atomic chlorine on the Si-terminated (011) surface of PtSi (lattice axes b < a < c), precovered with 4.4 PF3 per nm² (simulation cell of 1.58 nm² in the surface plane) was studied in rev-vdW-DF2 (remark: the layer has a lower arrangement that the search missed; the search may have missed a lower arrangement of the layer), where its net Bader charge of the adsorbate equals -0.71 e, its work-function difference between the surface with and without the adsorbate equals 0.02 eV and its highest unscaled harmonic adsorbate frequency ω_max equals 307 cm^-1.